First-principles data

Crystal  Space group  Method  Result
Li4AlIrO6  C2  r2SCAN  Fermi-level DOS projected onto Al 3p orbitals (per eV per Al atom) 0.007; Fermi-level DOS projected onto Ir 5d orbitals (per eV per Ir atom) 0.75; Fermi-level DOS projected onto O 2p orbitals (per eV per O atom) 0.090
Mg14NiCu  Amm2  r2SCAN  Fermi-level DOS projected onto Ni 3d orbitals (per eV per Ni atom) 0.46; Fermi-level DOS projected onto Cu 3d orbitals (per eV per Cu atom) 0.048
Zr3Zn3Al  Imm2  r2SCAN  Fermi-level DOS projected onto Zr 4d orbitals (per eV per Zr atom) 1.25; Fermi-level DOS projected onto Zn 3d orbitals (per eV per Zn atom) 0.023; Fermi-level DOS projected onto Al 3p orbitals (per eV per Al atom) 0.17
Rh7Ga3  C2/m  r2SCAN  Fermi-level DOS projected onto Rh 4d orbitals (per eV per Rh atom) 0.81; Fermi-level DOS projected onto Ga 4s orbitals (per eV per Ga atom) 0.047; Fermi-level DOS projected onto Ga 4p orbitals (per eV per Ga atom) 0.10
Pa4OsRh3  Pmm2  r2SCAN  Fermi-level DOS projected onto Pa 6d orbitals (per eV per Pa atom) 0.55; Fermi-level DOS projected onto Pa 5f orbitals (per eV per Pa atom) 1.36; Fermi-level DOS projected onto Os 5d orbitals (per eV per Os atom) 0.16; Fermi-level DOS projected onto Rh 4d orbitals (per eV per Rh atom) 0.14
HfZr4Cu  P4/mmm  r2SCAN  Fermi-level DOS projected onto Hf 5d orbitals (per eV per Hf atom) 1.19; Fermi-level DOS projected onto Zr 4d orbitals (per eV per Zr atom) 1.08; Fermi-level DOS projected onto Cu 3d orbitals (per eV per Cu atom) 0.11
Ba3Ag2PuO9  P-3m1  r2SCAN  Fermi-level DOS projected onto Ag 4d orbitals (per eV per Ag atom) 0.35; Fermi-level DOS projected onto Ba 5d orbitals (per eV per Ba atom) 0.003; Fermi-level DOS projected onto Pu 6d orbitals (per eV per Pu atom) 0.008; Fermi-level DOS projected onto Pu 5f orbitals (per eV per Pu atom) 0.25; Fermi-level DOS projected onto O 2p orbitals (per eV per O atom) 0.11
La3SbAs  Pnma  r2SCAN+rVV10  Fermi-level DOS projected onto La 5d orbitals (per eV per La atom) 0.55; Fermi-level DOS projected onto La 4f orbitals (per eV per La atom) 0.056; Fermi-level DOS projected onto Sb 5s orbitals (per eV per Sb atom) 0.005; Fermi-level DOS projected onto Sb 5p orbitals (per eV per Sb atom) 0.050; Fermi-level DOS projected onto As 4s orbitals (per eV per As atom) 0.007; Fermi-level DOS projected onto As 4p orbitals (per eV per As atom) 0.050